Calculated properties

Q: What does HSE give for La on Hf's site next to Sn on Hf's site in monoclinic HfO2 in P21/c (charge 0, spin 1/2, about C1 symmetry, nucleus: La with 7 O at 2.23 to 2.48 Å, part of the defect, 4.45 Å from the atom with the most spin)?
A: The N↑ − N↓ in the atom's Voronoi cell is 0.014 electrons, the spin-up minus spin-down s occupation in the atom's PAW sphere is 0.002 electrons, the integrated p spin density inside the atomic PAW sphere is 0.009 electrons, the d-projected spin magnetization within the atom's PAW sphere is 0.002 electrons and the f-projected spin magnetization within the atom's PAW sphere is 0.002 electrons.